First-principles data

1. Ge(100)-(2×1):H,OH with one of each on every dimer and all OH along the same edge of the row, surface Ge atom (bonded to O and 2 Ge, and to F of the adsorbate; 1.7 Å below the adsorbate-free surface's top heavy atom) beside reacted XeF2 (split into Xe (with no bond to the surface) and 2 × F (on Ge)), 0.78 nm⁻² coverage: r2SCAN ΔSCF on r2SCAN+rVV10 geometries (remark: its lab check passed, but had no case like this; a 3p hole stands in for the 3d one; other products may be lower) Ge 3d5/2 BE (vs. E_vac of the adsorbate-free surface, one-point calibration to experiment) 35.17 eV, binding energy offset of the germanium 3d5/2 photoemission peak from the substrate's own peak 1.32 eV, Ge 3d5/2 XPS shift due to initial-state effects, measured from the substrate's own peak 0.71 eV, final-state contribution to the Ge 3d5/2 core-level shift relative to the substrate peak 0.61 eV
2. pristine Si0.5Ge0.5(100) with buckled dimers in a p(2×2) arrangement, surface Ge atom (bonded to 3 Si, and to Sn of the adsorbate; 0.5 Å below the adsorbate-free surface's top heavy atom) beside reacted Sn(NMe2)4 (split into C6H18N3Sn (on Ge and Si) and C2H6N (on Si)), 0.82 nm⁻² coverage: r2SCAN ΔSCF on r2SCAN+rVV10 geometries (remark: its lab check passed, but had no case like this; one random arrangement of the alloy; a 3p hole stands in for the 3d one; other products may be lower) Ge 3d5/2 BE (vs. E_vac of the adsorbate-free surface, one-point calibration to experiment) 34.32 eV, binding energy offset of the germanium 3d5/2 photoemission peak from the substrate's own peak 0.40 eV, Ge 3d5/2 XPS shift due to initial-state effects, measured from the substrate's own peak 0.39 eV, final-state contribution to the Ge 3d5/2 core-level shift relative to the substrate peak 0.01 eV